| crystal | case | functional | remark | Q_Bader of O (final state, incl. core-hole charge) [e] | core-hole-induced increase in the adsorbate's Bader electron count (overestimates CT) |
|---|---|---|---|---|---|
| α-cristobalite SiO2(101) with 4.9 Q³ silanols/nm² | O atom (in C3H9O4Si; bonded to 2 O) of the adsorbed product of the step O-SiHMe(OEt)* + O3 → O-SiMe(OEt)(OOOH)* (earlier: SiHMe(OEt)2 binds at O-H and loses OEt as EtOH), coverage 0.61 per nm² | r²SCAN on r²SCAN+rVV10 geometries | the product may have lower forms; less sure, as electrons probably drifted into a level that the hole pulls down | 0.04 | 0.18 |